* aluminium nitride, (Vac_Al + Si_Al) complex, charge -1, spin 1/2, about C1 symmetry, nucleus: Al with 4 N at 1.87 to 1.90 Å, 1.87 Å from the atom with the most spin, the higher in isotropic coupling's size of 2 such: r²SCAN on HSE06 geometries quadrupole coupling eQVzz/h of ²⁷Al 3.89 MHz, net spin on the atom (in its Voronoi cell) -0.003 electrons